Q: What does PBE give for IrRhCu$_6$ (P$\bar{6}$m2) (at 4 GPa)?
A: The DOS near E$_F$ (about ±0.2 eV) is 0.893 states/eV per atom.